Calculated properties

wurtzite AlN with 16.7% Mg and 16.7% Sn on the cation sublattice, fully relaxed, single Al32Mg8Sn8N48 SQS by LDA (remark: the same calculation in r2SCAN+rVV10 missed its lab check) → electromechanical coupling kt² 8.6 %
isolated Nb adatom on single-layer MoS2 by r2SCAN+rVV10 → distance to the nearest S atom (at the easiest hop's saddle) 2.39 Å, height above the clean surface's outermost atom (at the easiest hop's saddle) 1.73 Å, Bader charge (at the easiest hop's saddle) 0.84 e, magnitude of its Hirshfeld spin moment (at the easiest hop's saddle) 3.34 μB
H interstitial in amorphous In2O3, sample #7 (180 atoms), Fermi level at the CBM, relative to ½H2 by HISS (remark: a learned potential made the glass; not checked against measurements; includes a lasting rearrangement of the glass) → formation energy at the most stable site (charge -1, as a hydroxyl beside two trapped electrons) 0.18 eV
α-quartz SiO2 (P3_221), O vacancy paired with P incorporated on the Si sublattice, spin state with total moment 1 μB for defect charge +2 and 0 μB for defect charge +1, metastable form of the defect at charge +1 by r2SCAN (remark: from an extrapolated curve; such barriers missed their lab check, and real ones can be far lower) → Marcus capture barrier (electron capture at charge +2) 1.98 eV, classical capture barrier from the configuration-coordinate curves (hole capture at charge +1) 0.06 eV, Marcus capture barrier (hole capture at charge +1) 0.08 eV
gas-phase reaction ZrMe(OMe)3 → Zr(OMe)3 + Me by ωB97M(2)//PBE0-D3(BJ) (remark: not checked against measurements) → bond dissociation enthalpy at 298 K 297.7 kJ/mol
gas-phase dissociative ionization e⁻ + Si(nPr)(OMe)2 → Si(nPr)(OMe) + OCH3⁺ (rearranged) + 2 e⁻ by CCSD(T)//ωB97X-D3(BJ) (remark: not checked against measurements) → thermochemical threshold energy at 0 K 10.52 eV
bare (-111) surface of monoclinic HfO2, surface O atom (bonded to 2 Hf, and to Si of the adsorbate; 0.1 Å above the adsorbate-free surface's top heavy atom) beside reacted Si2H6 (split into SiH3 (on O) and SiH3 (on Hf)), surface coverage 0.76 nm⁻² by r2SCAN on r2SCAN+rVV10 geometries (remark: other products may be lower) → Bader charge of O (ground state) -1.51 e, Bader charge of O (with the core hole, counting its charge) -0.89 e
yttrium replacing zirconium paired with a vacancy of oxygen at the 180-degree domain wall on (010) in polar orthorhombic (Pca21) ZrO2, tetragonal order retained and polar layers in registry across the DW, defect charge +1, sites (0, 0, 0) and (-0.25, -0.25, -0.25) of the nonpolar reference cell, O site coordination 3, 1 pair/54 Å² of DW, DW propagation by intra-tetrahedral O displacement by PBEsol on r2SCAN+rVV10 geometries (remark: not checked against measurements) → barrier for the same area of wall without the defect 0.098 eV
gas-phase reaction TaCl4(NSi2H6) → TaCl4 + NSi2H6, NSi2H6: disilylamido by a collision-limit estimate on ωB97M(2)//PBE0-D3(BJ) (remark: not checked against measurements) → log10 of an upper bound on the high-pressure rate constant in s⁻¹ (200 °C) -22.1, log10 of an upper bound on the high-pressure rate constant in s⁻¹ (300 °C) -14.7, log10 of an upper bound on the high-pressure rate constant in s⁻¹ (400 °C) -9.6
polar orthorhombic (Pca2_1) HfO2, Si on 6.25% of cation sites, uncompensated O vacancies on 1.56% of O sites, fully relaxed, single Hf30Si2O63 SQS by HSE06 (remark: not checked against measurements) → Hill bulk modulus 185 GPa, Hill shear modulus 91 GPa
aqueous NH4⁺ ion, singlet by ωB97M-V/SMD//B3LYP-D4 with no outer waters → intrinsic atomic orbital charge on the most negative donor atom -0.60 e, intrinsic atomic orbital charge on the most positive H 0.400 e
the reaction CH3N* → CH2N* + H* on Al-terminated Al3Ti(110) by r2SCAN+rVV10//rev-vdW-DF2 (remark: not checked against measurements) → reaction energy (each species adsorbed separately) 0.57 eV